Calculated properties

DFT-PBEsol gives trigonal Pd2 Rh1 [P$\bar{3}$m1, trigonal] a bulk modulus of 233 GPa.

DFT-r2SCAN predicts that the (221) facet of orthorhombic Fe5 Ga3 [Cmmm, orthorhombic] (remark: on (221), next to Fe and Ga) has a barrier to splitting adsorbed N2 in r2SCAN of 2.02 eV, a barrier to splitting gaseous N2 in r2SCAN of 1.71 eV and a transition-state energy for splitting N2 in r2SCAN of 1.707 eV.

DFT-r2SCAN predicts that the (101) facet of tetragonal Ba1 Cu9 Ge4 [I4/mcm, tetragonal] has a surface energy of 1.2 J/m2.

DFT-r2SCAN predicts that interstitial H in GdPdBi [F-43m] has a volume that one added H atom takes up of 2.2 Å³ and a change of the cell's net moment with one H atom added of 0.01 μB.

vdW-DF3-opt2 predicts that Nb3Te4S2 [C2/m] has a volume of 24 Å³/atom.

DFT-r2SCAN gives orthorhombic Al1 Pd5 [Pnma, orthorhombic] a shear modulus of 55 GPa and a Young's modulus of 149 GPa.

HSE06+D3 gives rhombohedral As1 Cd1 In1 S1 [R3m, rhombohedral] a magnetic moment of 0.0 μB/atom.

DFT-r2SCAN gives PdTe5 [P2/m] a formation energy of -0.1 eV/atom.